1. B$_6$P (R-3m), Si dopant on a P site, Δμ at the growth limit of lowest defect ΔH$_f$: r²SCAN with HSE06 band edges (remark: further charges may be stable) ΔH$_f$ (E$_F$ = E$_{VBM}$ + E$_g$/2) -0.24 eV
2. KF·2H$_2$O (Pmc2$_1$), K-site vacancy, Δμ at the growth limit of lowest defect ΔH$_f$: r²SCAN+rVV10 with HSE06 band edges (remark: further charges may be stable) ΔH$_f$ (E$_F$ = E$_{VBM}$ + E$_g$/2) 1.30 eV
3. α-quartz SiO2 (P3221), Zn on Si's site, in the growth that favours it most: r²SCAN with HSE06 band edges (remark: further charges may be stable) ΔH$_f$ (E$_F$ = E$_{VBM}$ + E$_g$/2) 2.76 eV
4. Ag$_2$Al$_2$Te$_3$Se (C2), Ag-site vacancy, Δμ at the growth limit of lowest defect ΔH$_f$: r²SCAN+rVV10 with HSE06 band edges ΔH$_f$ (E$_F$ = E$_{VBM}$ + E$_g$/2) -0.07 eV
5. Ag2GeO3 (P212121), Nd on Ag's site, site 4a at 0.09 0.13 0.62, in equilibrium with the phases into which the crystal would decompose: r²SCAN with HSE06 band edges (remark: further charges may be stable) ΔH$_f$ (E$_F$ = E$_{VBM}$ + E$_g$/2) 1.97 eV
6. Li$_4$TaNb$_3$O$_{12}$ (R3), Cr dopant on a Li site, under growth conditions most conducive to the defect, on the 3a site at (0, 0, 0.5): r²SCAN with HSE06 band edges (remark: further charges may be stable) ΔH$_f$ (E$_F$ = E$_{VBM}$ + E$_g$/2) -2.66 eV
7. Y$_3$Au$_3$Sb$_4$ (I-43d), Ho dopant on an Y site, Δμ at the growth limit of lowest defect ΔH$_f$: r²SCAN with HSE06 band edges ΔH$_f$ (E$_F$ = E$_{VBM}$ + E$_g$/2) 0.07 eV
8. AgIn$_2$AsS$_2$ (I-4m2), antisite S on the As sublattice, Δμ at the growth limit of lowest defect ΔH$_f$: r²SCAN+rVV10 with HSE06 band edges ΔH$_f$ (E$_F$ = E$_{VBM}$ + E$_g$/2) -0.04 eV